Simulation summary

[r2SCAN] rhombohedral PtSi64 in R-3m, #166, interstitial Ni: binding energy Eb of one inserted Ni atom = -0.27 eV, ΔV_rel(Ni_i) = 5.0 Å3, total magnetic moment of the cell with one extra Ni atom relative to the pristine cell = 0.00 Bohr magnetons